Calculated properties

With PBE0-D3(BJ), we obtain for the gas-phase reaction Hf(SiH3)Cl3 → Hf(SiH3)Cl2 + Cl (remark: not checked against measurements) a bond dissociation enthalpy at 298 K of 520.5 kJ/mol and a reaction entropy at 298 K and 1 bar of 155 J/(mol K). Calculations on C on Si's site next to Sn on Si's site in alpha-quartz SiO2 [P3221] (charge +1, C1 symmetry) with RPBE at r2SCAN's lattice yield a mean distance from C to 3 O neighbours (for the defect's C) of 1.293 Å. Calculations on the reaction BF* → B* + F* on Mo(321) precovered with 23.4 B per nm² (1.11 nm² cell) with r2SCAN+rVV10//rev-vdW-DF2 (remark: the same calculation in rev-vdW-DF2 missed its lab check on clean surfaces' barriers; the layer has a lower arrangement that the search missed) yield an activation barrier from the adsorbed reactant of 1.19 eV and an energy of the transition state less that on the clean surface, both relative to the gas of 0.96 eV. With r2SCAN-D4/SMD//B3LYP-D4, we obtain for the cleavage of the Si–N bond by aqueous HF$_{2}$⁻ in the Si(CH$_{3}$)(NH$_{2}$)$_{2}$-NHSiH$_{3}$ cluster model of SiCN (3 further explicit waters, etchant at 1 mol/L, associative path) (remark: this method missed its lab check; in ωB97M-V/SMD it lies below a neighboring minimum, so is no barrier from that side) a Gibbs energy of the second transition state relative to the separated reactants (2 H transfers, 25 °C) of 32.4 kJ/mol and a Gibbs energy of the third transition state relative to the separated reactants (H transfer, 25 °C) of 32.8 kJ/mol. Calculations on a Zn atom (bonded to 4 O at 1.85 to 2.04 Å) in a-In–Ga–Zn–O with cation ratio In:Ga:Zn = 1:3:2 (defect-free, quenched sample 4) with HSE06 on r2SCAN geometries (remark: such values missed their lab check; a learned potential made the glass; the sign means little, as η is near 1) yield a quadrupole coupling C_Q of ⁶⁷Zn of -30.6 MHz. Calculations on the reaction CH3CNCH3* → CH3NCCH2* + H* on Sc/Si-terminated ScSi(010) (axes c < a < b) with rev-vdW-DF2 (remark: this method missed its lab check; the program warned about an electronic state) yield an activation barrier from the adsorbed reactant of 0.74 eV. Calculations on a C atom (bonded to 3 H and N; C-N 1.48 Å; one of 7 alike) of intact adsorbed Mo(NMe2)4 on amorphous Al$_{2}$O$_{3}$ surface at a coverage of 7.2 OH per nm² (coverage 0.90 per nm²) with r2SCAN ΔSCF on r2SCAN+rVV10 geometries (remark: its lab check passed, but had no case like this; one small patch, and a learned potential made the glass; the surface is metastable, as it has a lower form; at best metastable, as a reacted form is lower) yield a core-level C 1s binding energy (from the vacuum level of the adsorbate-free surface, calibrated to one measured line) of 290.71 eV. With ωB97X-D3(BJ), we obtain for gaseous GeCl3(NSi2H6)⁻ (doublet, anion of: trichloro(disilylamino)germane) a zero-point energy of 1.675 eV. With HSE06 on r2SCAN geometries, we obtain for a Zn atom (bonded to 4 O; 2.41 Å from the defect) at an O vacancy (charge 0; the missing O was bonded to 2 Ga and 1 Zn; nearest metals Ga at 1.6 Å, Ga at 1.6 Å, Zn at 2.4 Å, Zn at 3.2 Å and Zn at 3.6 Å) in a-In–Ga–Zn–O with cation ratio In:Ga:Zn = 1:1:2 (remark: such values missed their lab check; a learned potential made the glass) a quadrupole coupling C_Q of ⁶⁷Zn of 35.7 MHz. With RPBE//rev-vdW-DF2, we obtain for the reaction Ti(CH3CH(CH3)O)(NH2)* → Ti(CH3CH(CH3)OH)(NH)* on N/Ti-terminated TiN(100) (remark: this method puts whole depositions too far uphill) a reaction energy (each species adsorbed separately) of 1.82 eV. Calculations on the reaction Ta(NH2)Cp(CO)* → Ta(NH2)(Cp)* + CO* on N-terminated ε-TaN(10-11) with rev-vdW-DF2 yield a Ta-C distance in the transition state (breaking bond) of 3.33 Å, a magnitude of the transition state's imaginary frequency (rigid slab) of 163 cm-1, a net Bader charge on the adsorbate in the transition state of -0.59 e and a zero-point correction to the forward barrier of -0.05 eV. With DD-r2SCAN + one-dimensional multiphonon theory with HSE06 coupling, we obtain for Y on Hf's site in HfZrO4 [Pc] (net spin 2 μB at charge +1 and 1 μB at charge 0, in a metastable form at charge 0) (remark: the same atoms are lower as another defect; the host also self-traps holes; from an extrapolated curve; near or past the s-wave limit, so it only shows fast capture; such values missed their lab check badly, and real capture can be far faster) a direct multiphonon capture cross-section at 300 K (hole capture at charge 0) of 4e-14 cm².